Simulation summary

Formula & Space group & Theory & ΔHf [eV/atom] \\
\hline
Hf2TiInN & P4/mmm & r2SCAN & -0.90 \\